We ran r2SCAN meta-GGA on Sr$_2$YSbO$_6$ (space group No. 148) and found that its O 2p electron count per atom (filled states) is 5.1 and its occupied O 2p band centre relative to the VBM is -1.57 eV.